Calculated properties

Formula	Symmetry	Case	Theory	Remark	Result
otherwise H-passivated Si(001)-(2×1) surface	-	band of the Ge-Si stretch of SiH3 bonded to Ge (one mode per cell) at the reacting site after the step SiH4(g) → SiH3* + H* (at the two atoms of one dimer (bare Ge and bare Ge)), 2.4 nm² cell	rev-vdW-DF2	the product may have lower forms	mean bond distance of the stretching bonds 2.386 Å
wurtzite AlN with Zr on 6.25% of the cation sites and compensating vacancies on 2.08% of the cation sites	-	(0001) film at +3% biaxial strain, one quasi-random Al44Zr3N48 cell	r2SCAN+rVV10	-	mass per unit volume 3.346 g/cm3; effective polar phonon frequency (⊥ c) 608 1/cm; effective polar phonon frequency along c 495 1/cm
La₂Rh₃Si₅	Ibam	r2SCAN structure, axes c < a < b	r2SCAN + Boltzmann transport with a constant mean free path	not checked against measurements	three-axis average of the transverse orbital MR at a field-mean free path product of 100 T nm 6.3 %; three-axis average of the transverse orbital MR at a field-mean free path product of 1000 T nm 120 %; longitudinal orbital magnetoresistance Δρ/ρ at Bℓ = 100 T nm, averaged over three axes 3.2 %; longitudinal orbital magnetoresistance Δρ/ρ at Bℓ = 1000 T nm, averaged over three axes 40 %
gas-phase dissociative electron attachment e⁻ + La(vinyl)Cl2 → La(vinyl)Cl⁻ (rearranged) + Cl	-	-	B2GP-PLYP-D3(BJ)//ωB97X-D3(BJ)	not checked against measurements	reaction threshold energy from thermochemistry at 0 K 4.50 eV
acetic acid adsorbed on Ir(111), with a quarter layer of O in fcc hollows (2×2)	-	coverage 0.98 per nm², intact	vdW-DF2	not checked against measurements; at best metastable, as a reacted form is lower in r2SCAN+rVV10	energy of adsorption, negative when adsorption is favorable -0.75 eV
Σ3 (111)[1-10] symmetric tilt grain boundary in bcc Ta	-	-	RPBE	not checked against measurements; a lower structure may exist; may depend on the cell's size	work of separation per unit area 3.91 J m-2
a-Al₂O₃ between two TaN(001) contacts (4.8 extra O/nm²)	-	added Al atom (bonded to 1 O at 1.76 Å and 3 N at 1.83 to 2.00 Å; 0.3 Å outside the electrode's outer plane) at Al on Ta's site (0.3 Å outside the electrode's outer plane) in a stack	r2SCAN ΔSCF	atoms' shifts narrowly missed their lab check; one small model of the interface; the stack has a lower, rebuilt form; the shift's zero is unsure by a few tenths of an eV; the frozen core made Al's shifts 12% off in test molecules	Al 2p binding energy shift with respect to the average in defect-free amorphous Al₂O₃ at 3–5.5 Å from the metal -1.03 eV
Σ65 (970)[001] symmetric tilt grain boundary in bcc W	-	-	PBEsol	not checked against measurements	work of separation per unit area 5.66 J m-2
rock-salt NiH	-	r2SCAN structure	PBEsol + Boltzmann transport with a constant mean free path	not checked against measurements	three-axis average of the transverse orbital MR at a field-mean free path product of 100 T nm 0.060 %; three-axis average of the transverse orbital MR at a field-mean free path product of 1000 T nm 3.5 %; longitudinal orbital magnetoresistance Δρ/ρ at Bℓ = 100 T nm, averaged over three axes 0.087 %; longitudinal orbital magnetoresistance Δρ/ρ at Bℓ = 1000 T nm, averaged over three axes 7.6 %
Ni2Si	Pnma	-	r2SCAN+rVV10//rev-vdW-DF2	-	harmonic formation enthalpy at 298 K -0.538 eV per atom
ordinary Si-O bond in the near-interface region of a-SiO₂ on a-InGaZnO₄, model 2	-	2.1 Å into the amorphous SiO2 from interface 1, total charge 0, reaction: Si-O + NH3 → Si-NH2 + H-O	r²SCAN	one path at one site in one model; may include a change elsewhere in the stack; not checked against measurements	initial-state energy relative to the isolated neutral site and gas-phase NH₃ -0.09 eV; E_TS relative to neutral site + NH₃(g) 1.82 eV; final-state energy, E_FS, with the bare neutral site and NH₃ in the gas phase as the energy zero 0.56 eV
hydroxylated α-Al₂O₃(0001) slab carrying 15.3 bridging OH groups per square nanometer of surface	-	surface O atom (bonded to 2 Al, and to Zr of the adsorbate; accepting an H bond from O; level with the adsorbate-free surface's top heavy atom) beside the adsorbed product of the step O-H* + ZrCp(NMe2)3 → O-Zr(C5H5)(NMe2)2* + HNMe2, coverage 0.73 per nm²	r2SCAN+rVV10	the product may have lower forms	smallest bonded O–Al distance 1.79 Å; max. O-Al bond distance 1.89 Å; O–Zr bond length to the adsorbate 2.08 Å; H···A distance as acceptor A in O–H···A 2.20 Å